First-principles data

orthorhombic intermetallic Ag5Pt5Sn2 in Pmmm was studied in r²SCAN, where its mean atomic volume equals 17.1 Å³ per atom. Au2Al2C3 in R3m (at 4.5 GPa) was studied in r²SCAN, where its mean atomic volume equals 13.0 Å³ per atom.